When ordered K0.75Li1.25S (space group #215) is calculated with PBEsol, the density is 1.717 g/cm³, the mean distance to the nearest neighbour is 2.718 Å, the lattice constant a is 6.471 Å, the mean distance from Li to its 4 nearest neighbours is 2.755 Å and the mean distance from K to its 4 nearest neighbours is 2.902 Å.